Calculated properties

At the rev-vdW-DF2 level, TlAgAlF5 [Imm2] (remark: doubtful: the cell and its end members may not have kept one structure) shows an energy of mixing from Tl2AlF5 and Ag2AlF5 in the I4mm structure of 16.09 meV/atom.